| Compound | Space group | Functional | E_f [eV per atom] |
|---|---|---|---|
| NiCuAl | No. 44 | GGA-PBEsol | -0.36 |